DFT results

Crystal & Space group & Theory & Result \\
\hline
La$_{5}$Ni$_{2}$Au$_{2}$ & Cmce & r²SCAN & average QTAIM atomic volume of La 24.7 Å^3; average QTAIM atomic volume of Ni 23.8 Å^3; average QTAIM atomic volume of Au 34.7 Å^3 \\
C$_{14}$H$_{18}$MgO & C2/c & r2SCAN+rVV10 & average QTAIM atomic volume of Mg 5.7 Å^3; average QTAIM atomic volume of H 6.5 Å^3; average QTAIM atomic volume of C 10.6 Å^3; average QTAIM atomic volume of O 12.7 Å^3 \\
Co$_{3}$Ru & I4/mmm & r²SCAN & average QTAIM atomic volume of Co 10.8 Å^3; average QTAIM atomic volume of Ru 15.1 Å^3 \\
Sr$_{2}$PdSnO$_{6}$ & P2$_{1}$/c & r²SCAN & average QTAIM atomic volume of Sr 15.6 Å^3; average QTAIM atomic volume of Pd 10.8 Å^3; average QTAIM atomic volume of Sn 9.6 Å^3; average QTAIM atomic volume of O 12.7 Å^3 \\